PBEsol gives Ba2CN2I2 (space group C2/m) a lowest Γ-point phonon frequency excluding acoustic modes (imaginary reported as negative) of 54.32 cm^-1. SCAN+rVV10 predicts that a neutral Ga-on-As antisite (site 3 of 5) in In2Ga4As5Sb (space group Pm) (48-atom cell, from the pure elements) (remark: doubtful: it includes the strain energy of another functional's geometry) has a ΔE_f of 1.58 eV.